Relaxed structures from a DFT study of SiCH3 adsorbed on Si/Ti-terminated C54-TiSi2(131) (axes a < b < c)

They can include metastable forms and reference structures, such as a clean host or a free molecule. Learned potentials proposed many of the starting structures, and made any amorphous part.

A slab (CH3Si49Ti24), relaxed in rev-vdW-DF2 with the first 36 atoms held:
77
Lattice="11.2998 0 0 -0.3276 9.7828 0 0 0 25" pbc="T T F"
Ti 2.534 0.134 6.02
Si -0.004 1.211 6
Si 8.731 2.317 6.04
Ti 6.192 3.394 6.02
Si 3.653 4.472 6
Si 1.088 5.578 6.04
Ti 9.849 6.655 6.02
Si 7.311 7.733 6
Si 4.746 8.839 6.04
Si 6.667 0.95 6.575
Si 4.103 2.057 6.615
Ti 1.564 3.134 6.596
Si 10.325 4.211 6.575
Si 7.76 5.317 6.615
Ti 5.221 6.395 6.596
Si 2.682 7.472 6.575
Si 0.117 8.578 6.615
Ti 8.879 9.656 6.596
Si 4.083 0.167 8.302
Si 1.518 1.274 8.342
Ti 10.279 2.351 8.322
Si 7.74 3.428 8.302
Si 5.175 4.535 8.342
Ti 2.636 5.612 8.322
Si 0.098 6.689 8.302
Si 8.832 7.796 8.342
Ti 6.294 8.873 8.322
Si 8.189 1.013 8.918
Ti 5.651 2.09 8.898
Si 3.112 3.168 8.878
Si 0.547 4.274 8.918
Ti 9.308 5.351 8.898
Si 6.769 6.428 8.878
Si 4.204 7.535 8.918
Ti 1.666 8.612 8.898
Si 10.427 9.69 8.878
Si 0.514 2.394 10.617
Si 4.19 5.63 10.603
Si 1.662 6.745 10.608
Si 7.81 8.917 10.593
Si 5.589 0.27 10.691
Ti 3.046 1.334 10.681
Si 9.258 3.531 10.69
Ti 6.706 4.588 10.674
Ti 10.356 7.862 10.731
Ti 9.725 1.046 11.22
Si 7.224 2.154 11.178
Ti 2.087 4.301 11.231
Si 10.892 5.416 11.187
Ti 5.736 7.568 11.222
Si 3.244 8.669 11.167
Si 0.952 0.01 11.31
Si 4.614 3.252 11.285
Si 8.249 6.524 11.287
Ti 3.196 6.774 12.85
Ti 7.122 0.288 12.875
Ti 10.786 3.58 12.904
Si 8.337 4.564 12.944
Si 0.82 7.682 12.899
Si 4.674 1.279 12.96
Si 2.016 2.468 12.999
Si 5.657 5.705 12.95
Si 9.167 8.987 12.965
Ti 9.88 6.586 13.408
Ti 2.196 9.757 13.413
Si 11.256 1.173 13.482
Si 8.7 2.144 13.497
Ti 6.21 3.256 13.461
Si 3.624 4.31 13.511
Si 7.218 7.591 13.522
Si 4.72 8.667 13.516
Si 1.151 5.35 13.605
Si -0.277 8.876 14.617
C -0.286 8.763 16.511
H 0.136 7.799 16.829
H 9.981 8.836 16.882
H 0.305 9.574 16.958

A slab (CH3Si49Ti24), relaxed in rev-vdW-DF2 with the first 36 atoms held:
77
Lattice="11.2998 0 0 -0.3276 9.7828 0 0 0 25" pbc="T T F"
Ti 2.534 0.134 6.02
Si -0.004 1.211 6
Si 8.731 2.317 6.04
Ti 6.192 3.394 6.02
Si 3.653 4.472 6
Si 1.088 5.578 6.04
Ti 9.849 6.655 6.02
Si 7.311 7.733 6
Si 4.746 8.839 6.04
Si 6.667 0.95 6.575
Si 4.103 2.057 6.615
Ti 1.564 3.134 6.596
Si 10.325 4.211 6.575
Si 7.76 5.317 6.615
Ti 5.221 6.395 6.596
Si 2.682 7.472 6.575
Si 0.117 8.578 6.615
Ti 8.879 9.656 6.596
Si 4.083 0.167 8.302
Si 1.518 1.274 8.342
Ti 10.279 2.351 8.322
Si 7.74 3.428 8.302
Si 5.175 4.535 8.342
Ti 2.636 5.612 8.322
Si 0.098 6.689 8.302
Si 8.832 7.796 8.342
Ti 6.294 8.873 8.322
Si 8.189 1.013 8.918
Ti 5.651 2.09 8.898
Si 3.112 3.168 8.878
Si 0.547 4.274 8.918
Ti 9.308 5.351 8.898
Si 6.769 6.428 8.878
Si 4.204 7.535 8.918
Ti 1.666 8.612 8.898
Si 10.427 9.69 8.878
Si 5.643 0.208 10.596
Si 0.495 2.39 10.592
Si 4.171 5.653 10.618
Si 7.846 8.885 10.601
Ti 3.052 1.329 10.689
Si 9.246 3.53 10.694
Ti 6.706 4.595 10.67
Si 1.61 6.794 10.704
Ti 10.364 7.854 10.685
Ti 9.72 1.04 11.216
Si 7.229 2.149 11.177
Ti 2.083 4.309 11.22
Si 10.877 5.415 11.181
Ti 5.744 7.552 11.241
Si 3.238 8.676 11.213
Si 0.952 0.005 11.308
Si 4.621 3.259 11.268
Si 8.268 6.509 11.289
Ti 7.163 0.238 12.837
Si 4.774 1.184 12.794
Si 1.813 2.441 12.868
Ti 10.759 3.554 12.885
Ti 3.15 6.822 12.911
Si 8.297 4.533 12.978
Si 5.646 5.696 13.003
Si 0.702 7.844 12.982
Si 9.298 8.966 12.956
Ti 2.581 0.102 13.509
Si 8.692 2.122 13.506
Ti 6.141 3.198 13.47
Si 3.558 4.357 13.46
Si 1.049 5.414 13.502
Ti 9.86 6.516 13.46
Si 7.275 7.554 13.508
Si 11.168 1.069 13.554
Si 4.785 8.627 13.595
Si 3.826 2.272 14.662
H 6.191 3.236 15.583
C 5.262 2.676 15.913
H 5.63 1.748 16.374
H 4.851 3.333 16.694
